compound & symmetry & system & functional & remark & result \\
\hline
Ta2Ti3C5 & R-3m & neutral C vacancy (next to 6 Ti), 40-atom cell & hybrid DFT (HSE06) & - & N(E) within ~0.4 eV of EF 0.216 states/eV per atom \\
AuCu3In & Imma & - & hybrid DFT (HSE06) & doubtful: it includes the strain energy of another functional's geometry & ΔEf -0.1 eV atom⁻¹ \\
RuIrCuAl(110) slab & P4mm & 10.1 Å film & HISS+SOC & - & work function Φ 4.9 eV \\
Ba4GeP & P4/mmm & neutral P vacancy, 24-atom cell, from the pure elements & hybrid DFT (HSE06) & doubtful: it includes the strain energy of another functional's geometry & ΔEf 3.4 eV \\